{"formula": "Sc2RuCu", "sg": "P4/mmm", "xc": "r2SCAN", "Sc 3d PDOS at E_F (states/eV/Sc atom)": 0.57, "Ru 4d PDOS at E_F (states/eV/Ru atom)": 0.34, "Cu 3d PDOS at E_F (states/eV/Cu atom)": 0.11}
{"formula": "Pt2GaSn", "sg": "P21/m", "xc": "r2SCAN", "Pt 5d PDOS at E_F (states/eV/Pt atom)": 0.19, "Ga 4s PDOS at E_F (states/eV/Ga atom)": 0.056, "Ga 4p PDOS at E_F (states/eV/Ga atom)": 0.27, "Sn 5s PDOS at E_F (states/eV/Sn atom)": 0.066, "Sn 5p PDOS at E_F (states/eV/Sn atom)": 0.35}